## KTbC2O6 in C2/c
DFT (r2SCAN) results
m_e*: 1.30 m0

## CoNa2GeO4 in Pmn21
r²SCAN+U results
m_e*: 0.43 m0

## strontium copper zinc oxide Sr9Cu2Zn4O14 in C2/m
DFT (r2SCAN) results
m_e*: 0.58 m0

## α-V2Cu2O7
DFT (r2SCAN) results
m_e*: 15.00 m0